Within r2SCAN, Si9O2N6 [P2_1] is found to have a density of 2.60 g/cm³, an energy above competing phases of 56 meV/atom and a cohesive energy of 5.78 eV/atom. Rh2Se [Fm-3m] was studied in r2SCAN, where its density equals 9.91 g/cm³, its cohesive energy equals 4.58 eV/atom and its states at Fermi level equals 0.851 per eV per atom. Y5Ge3C [P6_3/mcm] was studied in PBEsol, where its net moment equals 0.00 μB per atom. The (001) surface of CoPt2Al2 [I4/mmm] (no spin) was studied in PBEsol, where its surface energy equals 1.67 J/m². Mo3MgF20 [P2_1/c] was studied in r²SCAN+U+rVV10, where its volume equals 13.6 Å³ per atom. Mg4SbTe2I [I-42m] was studied in r²SCAN+rVV10, where its volume equals 34.4 Å³ per atom. Within r2SCAN, the (111) surface of Ta5PtZn2 [P-4m2] is found to have a surface energy of 2.34 J/m². H in an interstitial position in Co4LuSi2 [P4_2/mnm] was studied in r2SCAN, where its binding energy of one added H atom equals -0.07 eV, its volume that one added H atom takes up equals 0.9 Å³, its change of the cell's net moment with one H atom added equals -0.98 μB and its net moment lost on adding one H atom equals 0.98 μB. NiFeAs4 [P2/m] was studied in r2SCAN, where its bulk modulus equals 127 GPa. Within HSE06, as a correction to r²SCAN+rVV10, the (100) facet of TaAg3Te4 [P-43m] (against: TiO2) is found to have an ionisation energy by HSE06 of 4.66 eV and an electron affinity by HSE06 of 2.76 eV. RhCu6La7O21 [P-1] was studied in r2SCAN, where its energy of formation equals -2.28 eV per atom. Within r2SCAN, Nb7Ba2O8Cl2 [I4/mmm] is found to have a volume of 15.5 Å³ per atom.